First-principles data

Calculations on Ti8SiGeC4S2 [Imm2] with SevenNet-l3i5 (machine-learned potential) yield a compression modulus of 155 GPa.
With DFT-r2SCAN, we obtain for neutral V_{In} in AlInPSb [Pmc21, orthorhombic] (relative to the pure elements, supercell of 32 atoms) (remark: doubtful) a formation energy of 2.5 eV.
Calculations on the (010) surface plane of Sn2CaRb2Se4 [C2/m, monoclinic] (thickness t = 4.2 Å) with PET-OMat-S (machine-learned potential) yield a specific surface energy of 0.2 J m⁻².
With DFT-PBEsol, we obtain for Ni5Co4 [I4/mmm, tetragonal] a lowest zone-center optical phonon frequency (negative if imaginary) of 187.2 cm⁻¹.
Calculations on the (001) surface of SiGe [Fmmm] (14.6 Å film, hydrogen-capped) with DFT-HSE06 yield a calculated band gap of 1.0 eV. In experiments on Si0.5Ge0.5 (alloy, amorphous), the optical gap is 1.45 eV (film, hydrogenated a-Si,Ge:H, about 50 at.% Ge, glow discharge, Tauc plot).
With DFT-r2SCAN, we obtain for a neutral Zr vacancy (site 2 of 2) in Zn3Al2Zr3N8 [Cm] (32-atom cell) an average outward displacement of the defect's nearest neighbors of 0.244 angstrom and a max. displacement of host atoms of 0.569 angstrom.
Calculations on the (110) surface plane of V2Ti [I4/mmm, tetragonal] (thickness t = 4.3 Å) with HSEsol yield a calculated band gap of 0.0 eV.
With DFT-PBEsol, we obtain for neutral V_{Cu} in AlZn2Cu [I4/mmm, tetragonal] (relative to the pure elements, supercell of 36 atoms) a formation energy of 0.5 eV.
With PBEsol+DMFT, we obtain for neutral Vac_{S} (site 2 of 5) in VMo3S5Se3 [P3m1, trigonal] (36-atom supercell) a maximum dynamically screened moment of a d shell in the paramagnetic state of 0.532 μB and a highest instantaneous on-site magnetic moment of the d electrons of 1.843 μB.
With DD-r2SCANH, we obtain for neutral V_{In} in Al3Ga2InP6 [P3m1, trigonal] (48-atom supercell) (remark: doubtful: the moment doesn't fit the electron count, so bands are partly filled on this k-mesh) a calculated maximum bandgap in the neighbourhood of the Fermi energy of 1.186 eV, a calculated HOMO-LUMO gap of 0.000 eV, a net magnetic moment of the simulation cell (spin only) of 1.5 μB and a largest on-site spin moment of 0.348 μB.
Calculations on the (110) surface plane of Sn3Se4 [C2/m, monoclinic] (thickness t = 11.5 Å) with r2SCAN+D3(BJ)-ATM yield an ionization potential of 4.9 eV.
Calculations on a neutral Kr interstitial in SrMnTeO6 [P312] (27-atom cell) with r2SCAN0 yield a calculated maximum bandgap in the neighbourhood of the Fermi energy of 4.114 eV, a calculated HOMO-LUMO gap of 4.114 eV, a net magnetic moment of the simulation cell (spin only) of 9 μB and a largest on-site spin moment of 2.855 μB.